r²SCAN + T-matrix and Boltzmann transport run on 3C-carborundum in F-43m, niobium-for-carbon substitution, charge state +3, off-site Nb (interstitial–vacancy-like), free-carrier scattering neglected, defect concentration 1×10²⁰ cm⁻³ (remark: this method missed its lab check on dopants that give free carriers; the defect's scattering is probably a little low; may not be converged in the phonon mesh) finished: lattice thermal conductivity at 200 K = 212 W/(m K), lattice thermal conductivity at 400 K = 128 W/(m K), lattice thermal conductivity at 600 K = 95.6 W/(m K)
r²SCAN + T-matrix and Boltzmann transport run on carbon (C) in Fd-3m, oxygen interstitial defect, neutral defects at 1e20 cm⁻³ (remark: this method missed its lab check; rough, as an atom is too loosely held to be harmonic) finished: lattice thermal conductivity at 200 K = 1770 W/(m K), lattice thermal conductivity at 400 K = 715 W/(m K), lattice thermal conductivity at 600 K = 543 W/(m K)
HSE06 (partly with r²SCAN force constants) + T-matrix and Boltzmann transport run on zinc-blende GeSi, iron interstitial defect, chemically ordered model, uncharged defects at 1E20/cm³, 2 unpaired e⁻ per defect (remark: the same calculation in r2SCAN missed its lab check; leaves out scattering by the defect's spin or reorientation; from a small supercell, whose images affect the defect strongly; the real, disordered material conducts heat much less well) finished: lattice thermal conductivity at 200 K = 106 W/(m K), lattice thermal conductivity at 400 K = 59.6 W/(m K), lattice thermal conductivity at 600 K = 43.2 W/(m K)